Calculated properties

compound; symmetry; system; theory; heat of formation [eV atom⁻¹]; expt.
ThScIn2Sn4; P4/mmm, #123; no spin; r²SCAN+rVV10; -0.41; -
rocksalt AgO; -; -; DFT-r2SCAN; -0.04; Ag2O2 (P21/c): formation enthalpy -24.3 kJ/mol (single crystal, 298 K)
α-ZrI2; -; -; vdW-DF3-opt2; -0.93; ZrI2 (phase not stated): formation enthalpy -259 kJ/mol (298 K)
La3Al2Si2; Immm, #71; -; DFT-PBEsol; -0.64; -